Simulation summary

hydroxylated monoclinic ZrO₂(1̄11) surface (4.5 bridging OH/nm²), surface Zr atom (bonded to 6 O and H, and to C of the adsorbate; 1.3 Å below the adsorbate-free surface's top heavy atom) beside intact adsorbed InMe3, coverage 0.75 × 10¹⁴ cm⁻² by PBEsol ΔSCF on r²SCAN+rVV10 geometries (remark: its lab check passed, but had no case like this; its calibration, in a metal, may not carry over; a bond of the surface opens; less sure for a transition metal in a compound) -> Zr 3d5/2 binding energy (referenced to the vacuum level of the adsorbate-free surface, calibrated to one measured line) 186.06 eV
α-cristobalite SiO2(101) with 4.9 NH2 per nm², band of the symmetric N-H stretch of weakly hydrogen-bonded NH2 bonded to Si (2 modes per cell) at the reacting site after the step N-H* + HfCl4 → N-HfCl3* + HCl, 1.6 nm² cell by DFT-PBEsol (remark: not checked against measurements; one of several forms of this termination; the product may have lower forms; rough, from few k-points) -> total in-plane IR intensity per cell (both components added) 480 km/mol
Mo((CH₃)₃CN)2Cl₂(ads) → Mo((CH₃)₃CN)Cl₂(ads) + (CH₃)₃CN(ads) on the Mo(110) surface precovered with 24.0 B atoms per nm², periodic surface cell of 1.75 square nanometres by rev-vdW-DF2 (remark: this method missed its lab check on clean surfaces' barriers; the barrier may be far too high, as the path may not begin at the reactant's lowest pose; the search may have missed a lower arrangement of the layer; the clean surface was searched harder than the layer) -> ΔETS relative to the clean surface (gas-phase reference for both) 3.90 eV
MgZnSe2 (space group P-4m2), Pd on Zn's site, an ordered alloy by DFT-HSE06 (remark: a charge may not be stable) -> lowest stable defect charge state -2 e
the reaction Si3H8* → SiH3SiH2SiH2* + H* on Si-terminated TaSi2(10-12) precovered with 3.9 N(CH3)2 per nm², 1.53 nm² cell by harmonic transition-state theory on r²SCAN+rVV10//rev-vdW-DF2 (remark: the same calculation in rev-vdW-DF2 missed its lab check on clean surfaces' barriers; the surface itself rearranges; the layer rearranges into a higher form than its reference, and a lower one may exist; an adsorbed state may be short-lived) -> base-10 logarithm of the per-site reverse rate constant in s⁻¹ at 300 °C and unit coverages 5.6
clean β-Ga₂O₃(010) surface, surface Ga atom (bonded to 5 O; 1.7 Å below the adsorbate-free surface's top heavy atom) beside reacted SiCl4 (split into Cl2Si (on O) and 2 × Cl (on Ga)), coverage 0.73 × 10¹⁴ cm⁻² by r²SCAN ΔSCF on r²SCAN+rVV10 geometries (remark: its lab check passed, but had no case like this; the surface is metastable, as it has a lower form; other products may be lower) -> binding energy offset of the gallium 2p3/2 photoemission peak from the substrate's own peak 0.85 eV, initial-state part of BE(Ga 2p3/2) − BE(substrate Ga 2p3/2) 0.89 eV, final-state term of ΔEB(Ga 2p3/2) relative to the substrate peak -0.04 eV
clean NiAl(110) surface, ordered monolayer of the carboxylic acid C13H10O2 (R-COOH → RCOO* + ½ H2, R = biphenyl-4-yl), areal density 3.46 nm⁻², 2-molecule supercell by optB88-vdW on rev-vdW-DF2 geometries (remark: not checked against measurements; noisy by about 0.05 eV) -> bare-substrate work function 4.88 eV
clean β-Si₃N₄(0001) surface, C atom (bonded to 3 C and Ru) of intact adsorbed Ru(EtCp)2, coverage 0.67 × 10¹⁴ cm⁻² by r²SCAN on r²SCAN+rVV10 geometries (remark: the surface is metastable, as it has a lower form; partly dissociated, with a bond stretched by over 18%; less sure, as electrons probably drifted into a level that the hole pulls down) -> Bader charge of C with the core hole (hole charge included) -1.20 e, adsorbate's uptake of Bader electrons in response to core ionisation (overstates the charge transfer) 0.38